First-principles data

(001)-oriented rock-salt magnesium selenide surface (Fm-3m), 8.2 Å thick film by HSE06@PBE → calculated energy gap 2.75 eV [measured: bulk MgSe (zinc blende, F-43m): band gap = 4.05 eV (300 K)]
GeSi3 (R-3m), neutral Si vacancy (next to 3 Ge and 1 Si), 32-atom cell, Ge-rich by MACE-MPA-0 (machine-learned potential) → E_form 2.16 eV